Sn2Cs3GeBr9 [#164]
functional: r²SCAN+rVV10
first-neighbor distance r(Ge–Br): 2.75 Å
first-neighbor distance r(Sn–Br): 2.88 Å
first-neighbor distance r(Cs–Br): 3.99 Å

CoPdPtAu [P4mm]
functional: DFT (r2SCAN)
plasma energy: 5.05 eV
v_F,rms: 5.30 ×10⁵ m/s
figure of merit ρ_0λ: 11.0 ×10⁻¹⁶ Ω m²
minimum plasma energy ħω_p: 3.28 eV
max. plasma freq.: 5.73 eV
ρ × λ (best axis): 8.54 ×10⁻¹⁶ Ω m²

Sb2Po2S [R-3m]
functional: r²SCAN+rVV10
normalized first moment of the occupied S 3p projected density of states about E_F: -3.33 eV

AgPdInO4 [Imma]
functional: r²SCAN + spin-orbit coupling
r2SCAN+SOC band gap: 0.38 eV

C12H14Cl2 [#14]
functional: hybrid DFT (HSE06)
calculated minimum direct energy gap: 3.06 eV
calculated E_g (with SOC): 2.93 eV

Cr3CoNa3O8 [#166]
functional: r²SCAN+U shifted to the HSE06 gap
calculated offset of the absorption onset above the band gap: 0.04 eV
direct absorption edge (α = 10 μm⁻¹): 2.52 eV
α at 589 nm (direct transitions only): 0.00 per μm
ideal solar cell efficiency for a 0.5 μm thick absorber with direct absorption only: 18.3 %

hexagonal SnNi3
functional: DFT (r2SCAN)
spectral width of the hyperbolic regime: 0.00 eV
mean ε2 over 800–2500 nm (interband only, no Drude term): 44

Ag4AuZn3 [Pmm2]
functional: DFT (r2SCAN)
bulk resistivity times mean free path along the axis where the product is largest: 11.7 ×10⁻¹⁶ Ω m²